At the rev-vdW-DF2 level, the reaction Ti(C6H6)2(g) + 3 SiH3Cl(g) → TiSi2(s) + 2 C6H6(g) + SiHCl3(g) + 4 H2(g) (remark: this method missed its lab check, putting depositions too far uphill) shows an electronic reaction energy of -2.11 eV, a reaction free energy with each gas at 1 bar (200 °C) of -3.68 eV, a reaction free energy with each gas at 1 bar (300 °C) of -3.98 eV and a reaction free energy with each gas at 1 bar (400 °C) of -4.29 eV. According to RPBE//rev-vdW-DF2, the reaction IrCp(CO)2(g) + 4 AlH(CH3)2(g) → IrAl(s) + AlCp(g) + 2 Al(CH3)3(g) + 2 CO(g) + H2(g) + 2 CH4(g) (remark: this method missed its lab check, putting depositions too far uphill) has an electronic reaction energy of -2.93 eV, a reaction free energy with each gas at 1 bar (200 °C) of -4.13 eV, a reaction free energy with each gas at 1 bar (300 °C) of -4.41 eV and a reaction free energy with each gas at 1 bar (400 °C) of -4.67 eV. At the rev-vdW-DF2 level, deposition of solid Mo from gaseous MoF6 and Zn(C2H5)2 by MoF6 + 6 Zn(C2H5)2 → Mo + 6 Zn(C2H5)F + 6 C2H4 + 3 H2, with all other species gaseous (remark: this method missed its lab check, putting depositions too far uphill) shows an electronic reaction energy of 3.68 eV, a reaction free energy with each gas at 1 bar (200 °C) of -2.54 eV, a reaction free energy with each gas at 1 bar (300 °C) of -3.65 eV and a reaction free energy with each gas at 1 bar (400 °C) of -4.75 eV. According to optB88-vdW//rev-vdW-DF2, the reaction 1/2 [Cu(Me-amd)]2(g) + 8/3 [AlH(CH3)2]2(g) → CuAl(s) + 1/3 Al(Me-amd)(CH3)2(g) + 2/3 AlH2(Me-amd)(g) + 10/3 Al(CH3)3(g) + 2 H2(g) (Me-amd: N,N'-dimethylacetamidinate) (remark: this method missed its lab check, putting depositions too far uphill) has an electronic reaction energy of 0.09 eV, a reaction free energy with each gas at 1 bar (200 °C) of -2.45 eV, a reaction free energy with each gas at 1 bar (300 °C) of -2.93 eV and a reaction free energy with each gas at 1 bar (400 °C) of -3.41 eV. According to r²SCAN+rVV10//rev-vdW-DF2, the reaction 1/2 [RhCl(CO)2]2(g) + O2(g) → Rh(s) + 2 CO2(g) + 1/2 Cl2(g) (remark: this method missed its lab check, putting depositions too far uphill) has an electronic reaction energy of -3.75 eV, a reaction free energy with each gas at 1 bar (200 °C) of -4.17 eV, a reaction free energy with each gas at 1 bar (300 °C) of -4.26 eV and a reaction free energy with each gas at 1 bar (400 °C) of -4.34 eV. According to optB88-vdW//rev-vdW-DF2, the reaction 3/2 [RhCl(CO)2]2(g) + 11 SiH3Cl(g) → Rh3Si4(s) + 7 SiCl2(g) + 6 CO(g) + 33/2 H2(g) (remark: this method missed its lab check, putting depositions too far uphill) has an electronic reaction energy of 6.75 eV, a reaction free energy with each gas at 1 bar (200 °C) of -4.57 eV, a reaction free energy with each gas at 1 bar (300 °C) of -6.67 eV and a reaction free energy with each gas at 1 bar (400 °C) of -8.78 eV. At the optB88-vdW//rev-vdW-DF2 level, the reaction WCl5(g) + 13/2 SiHCl3(g) → WSi2(s) + 9/2 SiCl4(g) + 13/2 HCl(g), per WCl5 consumed (remark: this method missed its lab check, putting depositions too far uphill) shows an electronic reaction energy of 1.71 eV, a reaction free energy with each gas at 1 bar (200 °C) of -0.01 eV, a reaction free energy with each gas at 1 bar (300 °C) of -0.35 eV and a reaction free energy with each gas at 1 bar (400 °C) of -0.68 eV. At the RPBE//rev-vdW-DF2 level, the reaction Ru(dmbd)(CO)3(g) + 6 NH3(g) → Ru(s) + 6 HCN(g) + 3 CO(g) + 11 H2(g) (dmbd: 2,3-dimethylbutadiene) (remark: this method missed its lab check, putting depositions too far uphill) shows an electronic reaction energy of 15.17 eV, a reaction free energy with each gas at 1 bar (200 °C) of 4.16 eV, a reaction free energy with each gas at 1 bar (300 °C) of 2.42 eV and a reaction free energy with each gas at 1 bar (400 °C) of 0.66 eV.